Task: estimate the rev-vdW-DF2//r2SCAN+rVV10 result for trimethylamine adsorbed on methylated amorphous SiO2 (a model of SiOCH), with 2.8 Si-CH3 and 1.4 OH per nm² (1.45 nm² cell) (remark: not checked against measurements; one patch of a glass that a learned potential made; the slab may have a lower form).
Answer: molecular adsorption energy (negative if bound) -0.78 eV

Task: estimate the optB88-vdW//r2SCAN+rVV10 result for HfCl4 adsorbed on a full inhibitor layer of 3-hexyne (bound by hexyne → C6H9* + ½ H2; 3.4 per nm²) on clean (110) surface of tungsten (1.48 nm² supercell) (remark: not checked against measurements).
Answer: molecular adsorption energy (negative if bound) -0.58 eV